Computed values

When ordered PbSnSe₀.₅S₀.₅Te [Pm, No. 6] (-1% (001) biaxial strain) is calculated with DFT (PBE) (remark: doubtful: the gap is so narrow that the bands may be inverted), the effective mass of electrons is 0.17 m0.

When MgZnSe$_{2}$ [Cm, No. 8] (-2.4% uniaxial strain along [001]) is calculated with DFT-LDA, the calculated band gap is 1.57 eV.

We ran DFT (PBEsol) on wurtzite AlN [P63mc] and found that its lowest q = 0 optical phonon frequency ν$_{opt}$ (minus sign if imaginary) is 233.2 1/cm.

We ran PET-OMAD-S (machine-learned potential) on Na$_{6}$CSe [Pmmm, No. 47] and found that its volume is 28.2 Å³/atom.